Simulation summary

silicon (Si), Au-N pair (Au_Si–N_Si), charge 0, spin 1, about C3v symmetry, nucleus: Si with 3 Si at 2.34 Å and 1 Au at 2.41 Å, 2.41 Å from the atom with the most spin, mean of 3 alike
functional: DD-PBE0 on HSE06 geometries
remark: the ground state is unsure
net spin on the atom (in its Voronoi cell): 0.242 electrons